* SnSi5C3Ge3 [P3m1], bismuth substituting for germanium (Bi_Ge) (site 3 of 3), 1 in 9: WC DOS near EF (about ±0.4 eV) 0.148 states/eV per atom
* CuGaAl4O8 [F-43m], neutral O vacancy (next to 3 Al and 1 Cu), 28-atom cell: LDA DOS near EF (about ±0.4 eV) 0.014 states/eV per atom